* BaPtSn3 (I4mm), (112) surface: r²SCAN r2SCAN E_ads(CO2, molecular) -0.55 eV
* Pd4Cu3Si (I4/mmm), (100) surface: r²SCAN r2SCAN E_ads(CO2, molecular) -0.12 eV